DFT results

DFT-r2SCAN gives CaAg2S2 (P-3m1) (at 20 GPa) a strong-absorption onset (α = 10 μm⁻¹) of 3.504 eV, an optical reflectivity at a wavelength of 589 nm of 24.25 %, a refractive index at 589 nm of 2.928, an absorption index k at 589 nm of 0.179, a refractive index at 193 nm of 2.074 and an absorption index k at 193 nm of 1.788.

r²SCAN+rVV10 gives GeH₃BCl₅PSn (No. 11) (under an applied pressure of 1 GPa) a conduction-band effective mass of 1.03 mₑ.